Calculated properties

ωB97X-D3(BJ) run on intermediate of the gas-phase oxidative addition Rh(EtCp) + SiH4 → RhH(EtCp)(SiH3), triplet, with both the old and the new bonds finished: entropy at 298 K and 1 bar relative to the separated reactants = -142.1 J/(mol K), total Hirshfeld charge on the first reactant's atoms = 0.17 e, net spin population on the first reactant's atoms = 1.87
ωB97X-D3(BJ) run on TiCl4···H2O2 precursor complex on the gas-phase protolysis pathway to Ti(OOH)Cl3 + HCl, singlet finished: entropy at 298 K and 1 bar relative to the separated reactants = -143.8 J/(mol K), total Hirshfeld charge on the first reactant's atoms = -0.13 e
ωB97X-D3(BJ) run on product complex of the gas-phase protolysis Cu(iPr-amd) + HCOOH → Cu(HCOO) + HiPr-amd, singlet; HiPr-amd: N,N'-diisopropylacetamidine, iPr-amd: N,N'-diisopropylacetamidinate finished: entropy at 298 K and 1 bar relative to the separated reactants = -179.0 J/(mol K), total Hirshfeld charge on the first reactant's atoms = 0.39 e
ωB97X-D3(BJ) run on the reactant complex of the gas-phase abstraction NiCl2 + H → NiCl + HCl, doublet finished: entropy at 298 K and 1 bar relative to the separated reactants = -93.6 J/(mol K), Ni-H distance (additional bond between the two reactants) = 1.40 Å, Ni-H Mayer bond order (additional bond between the two reactants) = 0.82, total Hirshfeld charge on the first reactant's atoms = -0.08 e, net spin population on the first reactant's atoms = 1.08
ωB97X-D3(BJ) run on product adduct of WHF5 and SiF(NH2)3 resulting from the gas-phase reaction between WF6 and SiH(NH2)3, singlet; second reactant: a molecular model of a hydride on nitride; surface modeled: silicon nitride finished: entropy at 298 K and 1 bar relative to the separated reactants = -167.5 J/(mol K), W-N distance (additional bond between the two reactants) = 2.27 Å, W-N Mayer bond order (additional bond between the two reactants) = 0.51, total Hirshfeld charge on the first reactant's atoms = -0.41 e
ωB97X-D3(BJ) run on the reactant complex of the gas-phase oxidative addition RhCl(CO) + CH3CH2I → Rh(C2H5)ClI(CO), triplet finished: entropy at 298 K and 1 bar relative to the separated reactants = -138.5 J/(mol K), total Hirshfeld charge on the first reactant's atoms = -0.18 e, net spin population on the first reactant's atoms = 1.87
ωB97X-D3(BJ) run on reactant complex (RC) for MoOF4 + Si(NH2)4 → MoO(NH2)F3 + SiF(NH2)3 in the gas phase, singlet; second reactant: a molecular model of an amino group; surface modeled: silicon nitride finished: entropy at 298 K and 1 bar relative to the separated reactants = -153.2 J/(mol K), total Hirshfeld charge on the first reactant's atoms = -0.15 e
ωB97X-D3(BJ) run on product adduct in the gas-phase ligand-exchange reaction of Rh(CH2CHCH2)3 with AlH3 to give RhH(CH2CHCH2)2 and AlH2(CH2CHCH2), singlet finished: entropy at 298 K and 1 bar relative to the separated reactants = -137.3 J/(mol K), Rh-Al distance (additional bond between the two reactants) = 2.44 Å, Rh-Al Mayer bond order (additional bond between the two reactants) = 0.50, Rh-H distance (additional bond between the two reactants) = 1.68 Å, Rh-H Mayer bond order (additional bond between the two reactants) = 0.46, total Hirshfeld charge on the first reactant's atoms = 0.03 e
ωB97X-D3(BJ) (ωB97X-V for some structures) run on the reactant complex of the gas-phase oxidative addition Ru(PhEt) + CH3CH2I → Ru(C2H5)(PhEt)I, triplet; PhEt: ethylbenzene finished: entropy at 298 K and 1 bar relative to the separated reactants = -153.9 J/(mol K)
ωB97X-D3(BJ) (ωB97X-V for some structures) run on reactant complex of the gas-phase oxidative addition Ru(PhEt) + H2O → RuH(PhEt)(OH), triplet; PhEt: ethylbenzene finished: entropy at 298 K and 1 bar relative to the separated reactants = -123.5 J/(mol K)
ωB97X-D3(BJ) run on reactant complex of the gas-phase ligand exchange Sc(MeCp)3 + AlH3 → ScH(MeCp)2 + AlH2(MeCp), singlet finished: entropy at 298 K and 1 bar relative to the separated reactants = -138.6 J/(mol K), total Hirshfeld charge on the first reactant's atoms = 0.35 e
ωB97X-D3(BJ) run on reaction intermediate of HfF4 + Al(C2H5)3 → Hf(C2H5)F3 + Al(C2H5)2F (ligand exchange, gas phase), singlet, with both the old and the new bonds finished: entropy at 298 K and 1 bar relative to the separated reactants = -186.7 J/(mol K), Hf-Al distance (additional bond between the two reactants) = 2.69 Å, Hf-Al Mayer bond order (additional bond between the two reactants) = 0.16, Hf-C distance (additional bond between the two reactants) = 2.60 Å, Hf-C Mayer bond order (additional bond between the two reactants) = 0.34, total Hirshfeld charge on the first reactant's atoms = -0.22 e
ωB97X-D3(BJ) run on reactant complex of the gas-phase reaction HN(CH3)2 + Si(NH2)(OSiH3)3 → NH3 + Si(OSiH3)3(N(CH3)2), singlet; second reactant: a molecular model of an amino group on oxide; surface modeled: silicon oxynitride finished: entropy at 298 K and 1 bar relative to the separated reactants = -181.9 J/(mol K), total Hirshfeld charge on the first reactant's atoms = 0.08 e
ωB97X-D3(BJ) run on reactant complex of the gas-phase reaction Hf(N(CH3)2)3Cp + cyclo[NHSiH2NHSiH2] → Hf(cyclo[NSiH2NHSiH2])(N(CH3)2)2Cp + HN(CH3)2, singlet; second reactant: a molecular model of a silazane ring of two Si; surface modeled: silicon nitride (remark: a structure keeps a stray imaginary mode) finished: entropy at 298 K and 1 bar relative to the separated reactants = -224.7 J/(mol K)
ωB97X-D3(BJ) run on reactant complex of the gas-phase oxygen transfer Co(CO)3 + N2O → CoO(CO)3 + N2, doublet (remark: spin-contaminated) finished: entropy at 298 K and 1 bar relative to the separated reactants = -127.9 J/(mol K), Co-N distance (additional bond between the two reactants) = 1.99 Å, Co-N Mayer bond order (additional bond between the two reactants) = 0.27, total Hirshfeld charge on the first reactant's atoms = -0.10 e, net spin population on the first reactant's atoms = 0.98
ωB97X-D3(BJ) run on the reactant complex of the gas-phase protolysis MoH2Cp2 + HCOOH → MoH(HCOO)Cp2 + H2, singlet finished: entropy at 298 K and 1 bar relative to the separated reactants = -151.4 J/(mol K), total Hirshfeld charge on the first reactant's atoms = 0.08 e
ωB97X-D3(BJ) run on the reactant complex of the gas-phase abstraction MoO2F2 + H → MoO2F + HF, doublet finished: entropy at 298 K and 1 bar relative to the separated reactants = -58.8 J/(mol K), total Hirshfeld charge on the first reactant's atoms = -0.03 e, net spin population on the first reactant's atoms = 0.04
ωB97X-D3(BJ) run on intermediate of the gas-phase ligand exchange Ru(EtCp)(dmpd) + Al(CH3)3 → Ru(EtCp)(CH3) + Al(dmpd)(CH3)2, singlet, with both the old and the new bonds; dmpd: 2,4-dimethylpentadienyl finished: entropy at 298 K and 1 bar relative to the separated reactants = -209.0 J/(mol K), Ru-Al distance (additional bond between the two reactants) = 2.46 Å, Ru-Al Mayer bond order (additional bond between the two reactants) = 0.41, total Hirshfeld charge on the first reactant's atoms = 0.18 e
ωB97X-D3(BJ) run on product adduct of MoO(OSiH2OSiH2OH)F3 and HF resulting from the gas-phase reaction between MoOF4 and HOSiH2OSiH2OH, singlet; second reactant: a molecular model of a pair of neighbouring silanols; surface modeled: silica finished: entropy at 298 K and 1 bar relative to the separated reactants = -183.8 J/(mol K), total Hirshfeld charge on the first reactant's atoms = -0.10 e
ωB97X-D3(BJ) run on product complex of the gas-phase protolysis Pt(MeCp)(CH3)3 + CH3OH → Pt(CH3O)(CH3)3 + MeCpH, singlet; MeCpH: 1-methylcyclopentadiene finished: entropy at 298 K and 1 bar relative to the separated reactants = -181.9 J/(mol K), total Hirshfeld charge on the first reactant's atoms = 0.27 e
ωB97X-D3(BJ) run on reactant complex of the gas-phase protolysis WOCl4 + (CH3)3CNH2 → WO((CH3)3CNH)Cl3 + HCl, singlet finished: entropy at 298 K and 1 bar relative to the separated reactants = -179.5 J/(mol K), total Hirshfeld charge on the first reactant's atoms = -0.16 e
ωB97X-D3(BJ) run on reactant complex of the gas-phase abstraction Mo((CH3)3CN)2(N(CH3)2)2 + H → Mo(CH3C(CH2)(CH3)N)((CH3)3CN)(N(CH3)2)2 + H2, doublet finished: entropy at 298 K and 1 bar relative to the separated reactants = -109.9 J/(mol K), Mo-H distance (additional bond between the two reactants) = 1.74 Å, Mo-H Mayer bond order (additional bond between the two reactants) = 0.84, total Hirshfeld charge on the first reactant's atoms = 0.13 e, net spin population on the first reactant's atoms = 0.95
ωB97X-D3(BJ) run on reactant complex of the gas-phase reaction Ru(tmm)(CO)2 + Si(OH)(NH2)3 → RuH(OSi(NH2)3)(tmm)(CO)2, singlet; second reactant: a molecular model of a silanol on nitride; surface modeled: silicon nitride; tmm: trimethylenemethane finished: entropy at 298 K and 1 bar relative to the separated reactants = -197.5 J/(mol K), Ru-N distance (additional bond between the two reactants) = 2.23 Å, Ru-N Mayer bond order (additional bond between the two reactants) = 0.38, total Hirshfeld charge on the first reactant's atoms = -0.14 e
ωB97X-D3(BJ) run on reactant complex of the gas-phase abstraction Cu(iPr-amd) + Cl → Cu(CH3CH(CH3)NC(CH3)NC(CH3)CH3) + HCl, doublet; iPr-amd: N,N'-diisopropylacetamidinate finished: entropy at 298 K and 1 bar relative to the separated reactants = -118.2 J/(mol K), Cu-Cl distance (additional bond between the two reactants) = 2.12 Å, Cu-Cl Mayer bond order (additional bond between the two reactants) = 0.99, total Hirshfeld charge on the first reactant's atoms = 0.44 e, net spin population on the first reactant's atoms = 0.93
ωB97X-D3(BJ) run on product complex of the gas-phase reaction Hf(N(CH3)2)3Cp + Si(NH2)4 → Hf(NHSi(NH2)3)(N(CH3)2)2Cp + HN(CH3)2, singlet; second reactant: a molecular model of an amino group; surface modeled: silicon nitride finished: entropy at 298 K and 1 bar relative to the separated reactants = -212.4 J/(mol K), total Hirshfeld charge on the first reactant's atoms = 0.13 e
ωB97X-D3(BJ) (ωB97X-V for some structures) run on an intermediate of the gas-phase oxidative addition MoCp(CO)(NO) + CH4 → MoH(CH3)Cp(CO)(NO), singlet, with both the old and the new bonds finished: entropy at 298 K and 1 bar relative to the separated reactants = -124.1 J/(mol K)
ωB97X-D3(BJ) run on product adduct in the gas-phase ligand-exchange reaction of Si(CH3)4 with AlH3 to give SiH(CH3)3 and AlH2(CH3), singlet finished: entropy at 298 K and 1 bar relative to the separated reactants = -103.8 J/(mol K), Si-Al distance (additional bond between the two reactants) = 3.07 Å, Si-Al Mayer bond order (additional bond between the two reactants) = 0.15, total Hirshfeld charge on the first reactant's atoms = 0.05 e
ωB97X-D3(BJ) (ωB97X-V for some structures) run on reaction intermediate of MoF5 + AlCl3 → MoClF4 + AlCl2F (ligand exchange, gas phase), doublet, with both the old and the new bonds finished: entropy at 298 K and 1 bar relative to the separated reactants = -176.6 J/(mol K)
ωB97X-D3(BJ) run on intermediate of the gas-phase ligand exchange Ir(acac)(CO)2 + SiH2Cl2 → IrH(CO)2 + SiHCl2OC(CH3)(CHC(CH3)(O)), singlet, whose only reacting bonds are the old Ir-O and the new Ir-H, off the path; acac: acetylacetonate finished: entropy at 298 K and 1 bar relative to the separated reactants = -159.5 J/(mol K), Ir-Si distance (additional bond between the two reactants) = 2.32 Å, Ir-Si Mayer bond order (additional bond between the two reactants) = 0.92, total Hirshfeld charge on the first reactant's atoms = 0.20 e
ωB97X-D3(BJ) (ωB97X-V for some structures) run on the reactant complex of the gas-phase addition RuOF4 + H2O → Ru(OH)2F4, singlet finished: entropy at 298 K and 1 bar relative to the separated reactants = -129.6 J/(mol K)
ωB97X-D3(BJ) run on the product complex of the gas-phase ligand exchange Ir(acac)(CO)2 + AlH3 → IrH(CO)2 + AlH2(acac), singlet; acac: acetylacetonate finished: entropy at 298 K and 1 bar relative to the separated reactants = -133.4 J/(mol K), Ir-Al distance (additional bond between the two reactants) = 2.47 Å, Ir-Al Mayer bond order (additional bond between the two reactants) = 0.73, total Hirshfeld charge on the first reactant's atoms = 0.11 e
ωB97X-D3(BJ) run on the product complex of the gas-phase abstraction NbI5 + CH3 → NbI4 + CH3I, doublet finished: entropy at 298 K and 1 bar relative to the separated reactants = -131.4 J/(mol K), total Hirshfeld charge on the first reactant's atoms = -0.07 e, net spin population on the first reactant's atoms = 1.00